{"formula": "As3GaIn4Sb2", "sg": "No. 160", "case": "+1% biaxial strain in the (11-20) plane", "xc": "SOGGA", "energy relative to the unstrained structure [meV atom⁻¹]": 1.606, "mean biaxial stress (tension positive) [GPa]": 0.893}
{"formula": "BrClO4Pb2Sb2", "sg": "No. 38", "xc": "MACE-MPA-0 (machine-learned potential)", "average volume per atom [Å3/atom]": 20.5}
{"formula": "Ag3CaGa2", "sg": "No. 65", "case": "+2% biaxial strain in the (001) plane", "xc": "HSE06", "electronic density of states near the Fermi level (within about 0.2 eV) [states/eV per atom]": 0.289, "mean biaxial stress (tension positive) [GPa]": 2.358}
{"formula": "Br6CsPb2Rb", "sg": "No. 31", "xc": "PET-OMat-S+D3(BJ) (machine-learned potential)", "average volume per atom [Å3/atom]": 36.4}
{"formula": "YAgSn2S4", "sg": "P2/m", "xc": "r2SCAN", "remark": "doubtful", "hole effective mass (harmonic mean over directions) [m_e]": 0.291}
{"formula": "CaGa3La2", "sg": "No. 123", "xc": "PBEsol", "formation enthalpy [eV per atom]": -0.52}
{"formula": "ordered In0.8Al0.2N", "sg": "No. 160", "case": "-4.5% uniaxial strain along [1-100], other dimensions held", "xc": "PBEsol", "energy relative to the unstrained structure [meV atom⁻¹]": 22.34, "axial stress under uniaxial loading (tensile positive) [GPa]": -11.18}
{"formula": "ordered Sc0.5Ga0.5N", "sg": "No. 8", "case": "-1% uniaxial strain along [010]", "xc": "TASK", "theoretical electronic band gap [eV]": 3.15}